r²SCAN predicts that an O atom (bonded to 4 In; 3.24 Å from the defect) at interstitial H (charge +1; as a hydroxyl; nearest metals In at 2.6 Å, In at 2.6 Å, In at 2.7 Å, In at 3.1 Å and In at 3.3 Å) in amorphous InGaZnO_x (In/Ga/Zn molar ratio 3/1/2) (remark: such values missed their lab check; a learned potential made the glass) has a ¹⁷O NMR quadrupolar coupling parameter C_Q of 1.65 MHz and a quadrupolar asymmetry of 0.77.
PBEsol at r2SCAN's lattice predicts that a N$_\text{i}$ center in silicon (Si) (charge 0, Cs symmetry, local vibrational mode: the 3rd highest of 4, mostly of atoms other than the defect's N) has a harmonic vibrational frequency (64-site supercell, single k-point) of 524 cm^-1.
scalar-relativistic MP2 gives an isolated pair of neutral He and Ru atoms (lowest electronic state found, classical scattering by the repulsive part of the potential, by centre-of-mass energy) (remark: not checked against measurements; less sure, as one determinant describes the pair poorly) a diffusion cross section at 3000 eV of 0.117 Å².
r2SCAN+rVV10 with HSE06 band edges predicts that a Na$_\text{In}$ center in ordered In$_{0.75}$Al$_{0.25}$As (P$\bar{4}$3m, #215) (ordered compound, μ$_{i}$ set to the pure elements) (remark: not checked against measurements) has a defect formation energy with E$_{F}$ halfway between the VBM and CBM of 1.93 eV and an energetically most favorable charge state, Fermi level halfway between VBM and CBM of -1 e.